Computed values

We ran PBEsol + Kubo-Greenwood on vacancies created by randomly removing Cr atoms in Cr3Si (Pm-3n, cubic) (defect site fraction 6.2/100 overall, 8% on Cr sites, FM initial guess, static ions, mean over x, y and z, σ = σ_↑ + σ_↓) (remark: spin mixing could raise it; from only one cell) and found that its residual resistivity is 104 μΩ cm and its residual resistivity per defect concentration is 17 μΩ cm per % of sites. We ran LDA + Kubo-Greenwood on PBEsol geometries on Ru randomly substituted for Cu in CuAl2 (I4/mcm, tetragonal) (6.2 defects per 100 lattice sites, i.e. 19% of the Cu sublattice, static lattice, directionally averaged) and found that its residual resistivity is 32.9 μΩ cm and its residual resistivity per defect concentration is 5.3 μΩ cm per % of sites. When Ta randomly substituted for Rh in Rh (Fm-3m, cubic) (concentration of 2.9 per 100 host sites, no thermal vibrations, isotropic average) is calculated with r2SCAN + Kubo-Greenwood on PBEsol geometries, the residual resistivity is 7.9 μΩ cm and the residual resistivity per defect concentration is 2.7 μΩ cm per % of sites. We ran r2SCAN + Kubo-Greenwood on PBEsol geometries on randomly placed Si atoms on Al sites in RhAl (Pm-3m) (2.8 per 100 lattice sites, or 6% of the Al sites, atoms at rest, averaged over directions) (remark: the extrapolation to zero broadening is over 20% unsure) and found that its residual resistivity is 5.9 μΩ cm and its residual resistivity per defect concentration is 2.1 μΩ cm per % of sites. We ran LDA + Kubo-Greenwood on PBEsol geometries on randomly placed interstitial B atoms in Al3Sc (Pm-3m) (2.9 per 100 lattice sites, atoms at rest, averaged over directions) (remark: not checked against measurements) and found that its residual resistivity is 25.9 μΩ cm and its residual resistivity per defect concentration is 9.0 μΩ cm per % of sites. When Ga randomly substituted for Si in NiSi (Pnma, orthorhombic) (3.1 defects per 100 lattice sites, i.e. 6% of the Si sublattice, static lattice, directionally averaged) is calculated with PBEsol + Kubo-Greenwood (remark: the extrapolation to zero broadening is over 20% unsure; may be somewhat high, as the method gives the perfect crystal a resistivity too), the residual resistivity is 4.4 μΩ cm and the residual resistivity per defect concentration is 1.4 μΩ cm per % of sites. When randomly placed Cu atoms on W sites in WC (P-6m2) (2.9 per 100 lattice sites, or 6% of the W sites, atoms at rest, averaged over directions) is calculated with LDA + Kubo-Greenwood on PBEsol geometries, the residual resistivity is 256 μΩ cm and the residual resistivity per defect concentration is 87 μΩ cm per % of sites. When amorphous Ta54N36O10 (melt-quenched, atoms at rest) is calculated with LDA + Kubo-Greenwood on PBEsol geometries (remark: the same calculation in r2SCAN missed its lab check on glasses; the true value may be far higher, owing to localization; a learned potential made the glass), the residual resistivity is 280 μΩ cm. When Ar randomly substituted for Co in CoSi2 (Fm-3m, cubic) (5.8 defects per 100 lattice sites, i.e. 17% of the Co sublattice, static lattice, directionally averaged) is calculated with PBEsol + Kubo-Greenwood (remark: the lattice partly rebuilt itself on relaxing; a cell changed shape, which a film might not allow), the residual resistivity is 258 μΩ cm and the residual resistivity per defect concentration is 45 μΩ cm per % of sites.